Compound	Symmetry	Case	Method	D(E) averaged from about 0.2 eV below to about 0.2 eV above EF [states/eV per atom]
Ti2NbPd8	C2/m	(001) surface, 12.0 Å film	HSE06	0.432
D1a Ni4W	-	(101) slab, 6.0 Å thick	r²SCAN+rVV10	1.146